DFT results

Compound  Space group  Functional  Mixing enthalpy with respect to I41/amd ZrSiO4 and I41/amd ZrGeO4 [meV atom⁻¹]
ordered ZrSi0.5Ge0.5O4  I-4m2, #119  PET-OMAD-S (machine-learned potential)  5.696